According to r2SCAN+rVV10, a 2D SnSiSSe sheet with the SnS prototype structure, Si and Se on the upper face and Sn and S on the lower face (homogeneous ferroelectric switching, lattice constants fixed, s the path length over all atoms) (remark: not checked against measurements; the gap closes away from the polar form, so it's sensitive to the k-mesh) has an E<sub>rel</sub> at s = 0.27 Å (reference: s = 0) of 115.1 meV per 4-atom cell, an E<sub>rel</sub> at s = 0.55 Å (reference: s = 0) of 292.1 meV per 4-atom cell, an E<sub>rel</sub> at s = 0.86 Å (reference: s = 0) of 262.9 meV per 4-atom cell, an E<sub>rel</sub> at s = 1.07 Å (reference: s = 0) of 243.2 meV per 4-atom cell, an E<sub>rel</sub> at s = 1.28 Å (reference: s = 0) of 347.7 meV per 4-atom cell and an E<sub>rel</sub> at s = 1.62 Å (reference: s = 0) of 538.8 meV per 4-atom cell.